Computed values

## Ti₃VO₈ (Immm)
GAM results
remark: doubtful: it includes the strain energy of another functional's geometry
energy of formation: -2.37 eV/atom

## Fr₂Zn₂Te₃ (C2/m)
r²SCAN+D3(BJ) results
energy of formation: -0.82 eV/atom

## Zr₂TiSnS₂Se₆ (P1)
rVV10 results
energy of formation: -1.04 eV/atom

## ScZrFeSi₂ (C2/m)
MS0 results
remark: doubtful: it includes the strain energy of another functional's geometry
energy of formation: -0.67 eV/atom

## Zr4Ir3PtGa2Al2 (Imm2)
SOGGA results
remark: doubtful: it includes the strain energy of another functional's geometry
energy of formation: -0.81 eV/atom

## In2GaNSb2 (P3m1)
MACE-MPA-0 (machine-learned potential) results
energy of formation: 0.17 eV/atom

## Li₉SbAs₂ (Immm)
PBEsol+D3(BJ) results
energy of formation: -0.74 eV/atom

## AgSbS₂ (P2/c)
MS1 results
remark: doubtful: it includes the strain energy of another functional's geometry
energy of formation: -0.10 eV/atom
measured: AgSbS2 (phase not stated): formation enthalpy -103 kJ/mol (298 K, EMF)